Calculated properties

When neutral V_Al in Al2SnO4 [Ama2] (42-atom cell, from the pure elements) is calculated with SevenNet-0 (machine-learned potential), the ΔEf is 7.97 eV. We ran GAM on neutral V_Ta in WTaS4 [R3m] (24-atom cell, from the pure elements) (remark: doubtful: it includes the strain energy of another functional's geometry) and found that its ΔEf is 4.50 eV. We ran r2SCAN+SOC on neutral Al_Hf (next to 4 Al and 8 Hf) in AlInHf6 [P4/mmm] (32-atom cell, from the pure elements) (remark: doubtful: it includes the strain energy of another functional's geometry) and found that its ΔEf is -0.30 eV. When neutral N_i in TiHf2Ge2 [P4/mbm] (30-atom cell, from the pure elements) is calculated with r2SCAN+SOC (remark: doubtful: it includes the strain energy of another functional's geometry), the ΔEf is -3.16 eV. We ran PBEsol on a neutral Ba-on-In antisite (site 3 of 3) in BaAg6In6 [C2/m] (26-atom cell, from the pure elements) and found that its ΔEf is 0.90 eV. We ran PBEsol on neutral V_Rh (6-fold site) in Rh7Ba3B2 [C2/m] (36-atom cell, from the pure elements) and found that its ΔEf is 1.28 eV. When neutral Zn_Hg in ZnHgCd2S4 [P-4m2] (32-atom cell, from the pure elements) is calculated with PET-MAD-S 1.6 (machine-learned potential), the ΔEf is -1.52 eV. We ran r2SCAN+D3(BJ)-ATM on neutral V_N in Ca3N [P6_3/mcm] (24-atom cell, Ca-rich) (remark: doubtful: it includes the strain energy of another functional's geometry) and found that its ΔEf is 0.12 eV.